Computed values

Formula & Theory & Shortest nearest-neighbor distance across the interface [Å] & Interface dipole potential [eV] \\
\hline
Fm-3m LaSb(100)/R3m MoS2(0001) & r2SCAN+rVV10 & 3.17 & -0.769 \\
Fm-3m Al(111)/Fd-3m Gd2Sn2O7(110) & r2SCAN+rVV10 & 1.75 & -0.520 \\
Fm-3m Ag(111)/R-3m Bi2Te3(0001) & r2SCAN+rVV10 & 2.76 & 0.221 \\
Cmcm Y3Ge4(001)/Cmc21 Ge2ON2(110), fit 2 & r2SCAN+rVV10 & 2.17 & -1.90 \\
Fm-3m VH2(111)/P21/c ZnAs2(010) & r2SCAN+rVV10 & 2.22 & 0.0195 \\
P-3m1 Ta2C(01-11)/Fm-3m LiF(100) & r2SCAN+rVV10 & 2.11 & 1.40 \\
Fm-3m Ir2P(110)/P4mm PbTiO3(100) & r2SCAN+rVV10 & 2.11 & 0.488 \\
Pm-3m YbHg(100) on Pnma Sr3GeO(010) & r2SCAN+rVV10 & 2.26 & 1.25 \\
I4/mmm MoSi2(110)/C2/c BiO2(111) & r2SCAN+rVV10 & 1.64 & -2.03 \\
Pm-3m NdZn(111)/Fm-3m K2O(111) & r2SCAN+rVV10 & 2.14 & 2.06 \\
Fd-3m NdMg2(100)/Pnnm OsP2(101) & r2SCAN+rVV10 & 2.61 & -1.37 \\
Pmmn CuTe(001) on P63mc CdSe(11-20) & r2SCAN+rVV10 & 3.57 & -0.235 \\